Simulation summary

| crystal | case | method | remark | segregation energy from a substitutional site in bulk Cu (negative if bound) [eV] |
|---|---|---|---|---|
| manganese at the Σ5 (310)[001] symmetric tilt grain boundary in fcc copper | one Cu atom replaced by solute per 0.81 nm² of GB, 1.6 Å from the boundary plane | r²SCAN | this method missed its lab check | -0.11 |